Simulation summary

Crystal	Space group	System	Theory	Remark	Result
CoAgAl2(1 0 0)	#119	9.1 Å thick film	r²SCAN+rVV10	-	work function 4.58 eV
WSSe	Pnma	sheet, 2 layers	HISS	doubtful	electron effective mass 0.28 electron masses
ScNaNbVO7	#1	-	HSE06	-	volume 14.0 Å³ per atom
Gd4Nb4PO15	#1	-	r2SCAN	-	calculated widest gap near the Fermi level 0.819 eV; calculated gap between filled and empty levels 0.770 eV